Computed values

Q: What does r2SCAN+rVV10 give for monoclinic K2LiTl3I6 (space group C2/m, monoclinic)?
A: The energy of formation is -1.1 eV per atom.